Calculated properties

HSE06 on r2SCAN geometries run on a-In-Ga-O (cation ratio In:Ga = 1:5), O atom (bonded to 3 Ga; 4.00 Å from the defect) at an O vacancy (charge 0; the missing O was bonded to 1 In and 2 Ga; nearest metals Ga at 1.6 Å, Ga at 2.1 Å, In at 2.2 Å, Ga at 3.0 Å and Ga at 3.3 Å) (remark: such values missed their lab check; a learned potential made the glass) finished: ¹⁷O quadrupole coupling constant (C_Q) = 6.38 MHz
LAK on r2SCAN geometries run on amorphous In-Zn oxide (In:Zn = 1:3), O atom (bonded to 4 In; 2.75 Å from the defect) at an O vacancy (charge +2; the missing O was bonded to 2 In and 2 Zn; nearest metals Zn at 2.3 Å, Zn at 2.4 Å, In at 2.5 Å, In at 2.6 Å and Zn at 2.9 Å) (remark: such values missed their lab check; a learned potential made the glass) finished: ¹⁷O quadrupole coupling constant (C_Q) = 2.26 MHz
r2SCAN+rVV10 run on α-Al2O3(0001) bearing 15.3 bridging OH per nm² (hydroxylated), reaction O-H* + SiMe(NMe2)3 → O-SiMe(NMe2)2* + HNMe2 (first ligand exchange), calculated in a cell of 1.37 square nanometers finished: TS bond length of the new H-N bond = 1.03 Å, TS bond length of the new Si-O bond = 1.93 Å, saddle-point distance R(O···H) of the bond broken in the reaction = 2.07 Å, saddle-point distance R(Si···N) of the bond broken in the reaction = 1.92 Å
r2SCAN meta-GGA run on amorphous oxide with a metal composition of In:Ga:Zn = 1:3:6, In atom (bonded to 5 O at 2.08 to 2.28 Å), quenched sample no. 8, free of defects (remark: such values missed their lab check, which had only other elements; a learned potential made the glass) finished: ¹¹⁵In NQCC (C_Q) = 100 MHz, η (EFG) = 0.71
r2SCAN meta-GGA run on a-In-Zn-O (cation ratio In:Zn = 5:1), In atom (bonded to 5 O; 2.87 Å from the defect) at interstitial H (charge +1; as a hydroxyl; nearest metals In at 2.6 Å, In at 2.8 Å, In at 2.9 Å, In at 2.9 Å and In at 3.1 Å) (remark: such values missed their lab check, which had only other elements; a learned potential made the glass) finished: ¹¹⁵In NQCC (C_Q) = -255 MHz, η (EFG) = 0.80
transition-state theory with Eckart tunneling on PBE0-D3(BJ)//ωB97X-D3(BJ) (ωB97X-V for some structures) run on WBr5 + Al(CH3)3 → W(CH3)Br4 + Al(CH3)2Br (gas-phase ligand exchange) (remark: not checked against measurements; part of the path wasn't followed, so the barrier may be higher; overstated, as the saddle lies below the reactants; strong spin-orbit coupling is left out) finished: log₁₀[k_∞(100 °C)/(cm³ molec⁻¹ s⁻¹)] = -10.9, log₁₀[k_∞(200 °C)/(cm³ molec⁻¹ s⁻¹)] = -11.8, log₁₀[k_∞(300 °C)/(cm³ molec⁻¹ s⁻¹)] = -12.4, log₁₀[k_∞(400 °C)/(cm³ molec⁻¹ s⁻¹)] = -12.8
RPBE//rev-vdW-DF2 run on the reaction CH3CH(CH3)OH* → CH3CH(CH3)O* + H* on Mo(110) precovered with 10.7 CO per nm², 1.12 nm² cell (remark: the reactant is unbound in this method, so this means little) finished: E_a from the adsorbed reactant = 2.57 eV
rev-vdW-DF2 run on surface dissociation step CoH(PF3)3* + * → Co(PF3)3* + H* on Co/Si-terminated CoSi2(110) (remark: this method missed its lab check) finished: E_a from the adsorbed reactant = 0.26 eV